First-principles data

Q: What does HSE give for a near-interface oxygen interstitial in SiO2/4H-SiC(11-20) (1.7 Å into the 4H-SiC from interface 2, bonded to 3 Si at charge +2, bonded to 1 C + 1 Si at charge -2) (remark: one site in one model; a metastable level; includes a wider rearrangement of the stack; the defect moves or rebonds away from this site; this method missed its lab check)?
A: The ε(+1/0) − E_VBM, 4H-SiC is 0.20 eV, the +1/0 transition level below the CBM of 4H-SiC is 2.94 eV, the defect level (+1/0) above EV of a-SiO2 is 2.31 eV and the separation between the amorphous SiO2 conduction-band edge and the +1/0 trap level, EC − Et is 5.16 eV.